According to LAK + Boltzmann transport with a constant mean free path, A15 V3Co (r2SCAN-relaxed structure) (remark: the same calculation in r2SCAN missed its lab check) has an ordinary Hall coefficient for ω_cτ ≪ 1 at 295 K (R_H < 0 for electrons) of 1.69 ×10⁻¹⁰ m³/C.
At the r2SCAN + spin-orbit coupling + Boltzmann transport with a constant relaxation time level, rhombohedral tetratin triphosphide (Sn4P3) (#166) (r2SCAN-relaxed structure) (remark: the same calculation in r2SCAN missed its lab check on Hall coefficients for a constant mean free path; the mean Hall coefficient's sign depends on the scattering that is assumed) shows an initial slope dρ_H/dB of the ordinary Hall resistivity for B ∥ a at 295 K (negative if electron-like) of -2.30 ×10⁻¹⁰ m³/C, a low-field ordinary Hall coeff. (295 K, B ∥ c, n-type negative) of -3.70 ×10⁻¹⁰ m³/C and an ordinary ⟨R_H⟩ (295 K, B → 0, orientation average) of -2.77 ×10⁻¹⁰ m³/C.